First-principles data

N12 run on tetragonal Co4VHf3 (P4/mmm, tetragonal) finished: volume = 14.3 Å3/atom
MS-PBEl run on hexagonal V2La (P6/mmm, hexagonal) (remark: not the ground state; doubtful) finished: volume = 20.6 Å3/atom
SevenNet-0 (machine-learned potential) run on LN-type SnZnO3 finished: volume = 11.8 Å3/atom
MS-PBEl run on MgHgSn2P4 (I-4) finished: volume = 25.6 Å3/atom